First-principles data

- Y,Mo co-doped antipolar orthorhombic Pbca Hf$_{0.5}$Zr$_{0.5}$O$_2$ with 12.5% Y and 6.25% Mo on the cation sites, stress-free, one quasi-random Hf13Zr13Y4Mo2O64 cell: r2SCAN+rVV10 Y effective coordination number 6.8, average length of bonds to Y 2.266 Å, Hf effective coordination number 6.7, average length of bonds to Hf 2.135 Å, Zr effective coordination number 6.7, average length of bonds to Zr 2.145 Å
- magnesium and titanium co-doped AlN, hexagonal BN-like polymorph with planarity enforced, 16.7% and 16.7% of cation sites respectively, clamped to the wurtzite phase's (0001) plane at +3% biaxial strain, one quasi-random Al32Mg8Ti8N48 cell: r2SCAN (remark: the same calculation in HSE06 missed its lab check) computed band gap (counting any defect levels) 0.70 eV
- reaction Hf(CH3)(NH2)Cp2* + H* → Hf(NH2)Cp2* + CH4* on Hf/N-terminated HfN(100): r2SCAN+rVV10//rev-vdW-DF2 (remark: the same calculation in rev-vdW-DF2 missed its lab check) activation energy E$_a$ (reference: reactants adsorbed separately) 2.13 eV
- a shorted capacitor of polar (Pca21) Hf0.5Zr0.5O2 (001) between Ti-ended TiN(111) electrodes, 8 cation planes thick, ordered alloy, rock-salt TiN strained to fit the film, abrupt single-domain model, polarization counted from cubic fluorite, with 1/2 O removed and 1/2 N added for each outermost cation at its top interface, polarized away from the top interface, planes counted from the interface that the polarization points away from: r2SCAN+rVV10 (remark: not checked against measurements; the film became distorted at an interface) mean QTAIM charge of the cations in cation plane 7 2.54 e, mean QTAIM charge of the cations in cation plane 8 1.97 e
- initially bare 4H-SiC(11-20), after adsorbing 29.8 O per nm², removal of one surface atom as SiO(g), 1.07 nm² cell: RPBE//r2SCAN+rVV10 (remark: not checked against measurements; a rebuilt layer, which a real surface needn't reach; an upper bound) energy required for removal at the least strongly held site found, any ligands being taken from the surface 4.67 eV
- amorphous ternary oxide containing gallium and zinc in a mole ratio of 1 to 5, O atom (bonded to 1 Ga and 3 Zn; 3.39 Å from the defect) at an O vacancy holding two H (charge +2; as one H on metal and a hydroxyl; the missing O was bonded to 4 Zn; nearest metals Zn at 1.9 Å, Zn at 1.9 Å, Zn at 2.3 Å, Zn at 2.9 Å and Zn at 3.1 Å): LAK on r2SCAN geometries (remark: such values missed their lab check; a learned potential made the glass) ¹⁷O quadrupolar coupling constant C_Q -2.30 MHz
- reaction Ir(cyclo[CCH2CH2CHCHCH2CH2CH])(Cp)* → Ir(Cp)* + cyclo[CCH2CH2CHCHCH2CH2CH]* on Ir(100): RPBE//rev-vdW-DF2 (remark: this method puts whole depositions too far uphill; an adsorbate's ring lies on the surface, and has nearly left its metal) reaction energy for separately adsorbed reactants and products -0.67 eV
- H-covered Ge(111) with one adatom bound to each topmost Ge, etch step (*Ge)GeCl3 → *GeCl + GeCl2(g) (GeCl2 leaving; once the site has reacted with 2 HCl), 1.25 nm² cell: HSE06-D3(BJ)//r2SCAN+rVV10 (remark: its k-points omit Γ, so the gap may be too wide; may include the relief of strain in an etched pit) computed thin-slab band gap including surface states after the reaction step and removal of any gaseous product 1.89 eV, vacuum-aligned highest occupied level of the product slab, free of gaseous products -5.14 eV, slab LUMO energy vs. vacuum after reaction, with any gas-phase product removed -3.25 eV
- transition state of the gas-phase oxidative addition Ir(acac)(cod) + N2H4 → Ir(acac)(NH2)2(cod), singlet path; acac: acetylacetonate, cod: 1,5-cyclooctadiene: ωB97X-D3(BJ) (remark: spin-contaminated) length of the N-N bond being cleaved 2.00 Å, Mayer bond index of the cleaving N–N bond 0.56, shorter forming Ir-N bond length 1.98 Å, Mayer bond order of the shorter incipient Ir-N bond 0.82, Ir···N distance, longer forming bond 2.19 Å, Mayer bond order of the longer forming Ir–N bond 0.56
- SiH$_4$ adsorbate on RuSi(110) in the CsCl structure, terminated by both Ru and Si, carrying 14.4 preadsorbed F per nm², 0.97 nm² cell: rev-vdW-DF2 (remark: this method missed its lab check on clean surfaces; the surface itself rearranges; an adsorbed state may be short-lived; only a state on top of the layer, and a chemisorbed one may have been missed; it may split as it lands; the layer has a lower arrangement that the search missed; may include a further rebuilding of the surface; the layer is metastable) binding energy to the surface (negative if bound) -0.17 eV
- cleavage of the Si–Si bond in the Si cluster model Si(SiH$_3$)F$_2$-SiH$_3$ by aqueous F⁻, no further explicit waters, etchant at 1 mol/L, associative path: DLPNO-CCSD(T)/CBS//B3LYP-D4 plus ωB97M-V/SMD solvation (remark: this method missed its lab check; rough, as its top isn't a saddle; with so few waters the barrier may be far off) Gibbs free energy of activation ΔG‡ at 25 °C for the greatest climb from the reactants or any previously reached minimum 61.7 kJ/mol, log10 of the pseudo-first-order Eyring rate constant per bond in s⁻¹ at 25 °C and 1 mol/L etchant 2.0
- β-Ga$_2$O$_3$ [C2/m], Be-Li pair (Be$_{\mathrm{Ga}}$–Li$_{\mathrm{i}}$), in its lowest form at each charge: r2SCAN (remark: not checked against measurements) defect relaxation volume for q = 0 1.2 Å3, formation energy sensitivity to equibiaxial tensile strain in the (001) plane for the defect with charge 0, ∂E$_{form}$/∂ε -2 meV/%, strain coefficient of the formation energy for uniaxial stress along [100], tension positive, charge state q = 0 -89 meV/%